Calculated properties

Crystal, Symmetry, System, Theory, Strain normal to the (0001) plane [%]
W4Se7Te, P3m1, +1.5% biaxial strain in the (0001) plane, PBE+D3(BJ), -0.573